BaSr(SO4)2 (No. 164) | HSE06 | theoretical energy gap: 6.78 eV
KUO3Br (No. 63) | r2SCAN | theoretical energy gap: 2.02 eV
Cr3SeBr7 (No. 156) | HSE06 | theoretical energy gap: 2.41 eV
In2SeS (No. 156) | HSE06 | theoretical energy gap: 1.05 eV
Eu(OH)Cl (No. 186) | r2SCAN | theoretical energy gap: 0.62 eV
Ra2Te3 (P-1) | HSE06 | theoretical energy gap: 1.61 eV
Ba3BiN (No. 194) | GW (G₀W₀@r2SCAN) | theoretical energy gap: 1.42 eV
weberite-type Nd3NbO7 (No. 63) | HSE06 (remark: 4f levels left out) | theoretical energy gap: 4.28 eV